tetragonal LaVO4 in I4_1/amd, tetragonal by hybrid DFT (HSE06) => calculated direct gap E_g^dir 4.60 eV
ScRhO3 in R-3, rhombohedral by hybrid DFT (HSE06) => calculated direct gap E_g^dir 3.66 eV
Li3BiBr6 in P31m by hybrid DFT (HSE06) => calculated direct gap E_g^dir 4.23 eV
NaGaH4 in I4_1/a, tetragonal by hybrid DFT (HSE06) => calculated direct gap E_g^dir 5.18 eV
NaLaS2 in R-3m, rhombohedral by hybrid DFT (HSE06) => calculated direct gap E_g^dir 3.85 eV
NaNbO2F2 in Pc, monoclinic by r²SCAN+rVV10 => calculated direct gap E_g^dir 3.59 eV
LiGaS2 in Pna2_1, orthorhombic by hybrid DFT (HSE06) => calculated direct gap E_g^dir 4.25 eV; vs experiment: band gap 4.15 eV
Ba2HgCdTe4 in P2_1/m, monoclinic by hybrid DFT (HSE06) => calculated direct gap E_g^dir 1.76 eV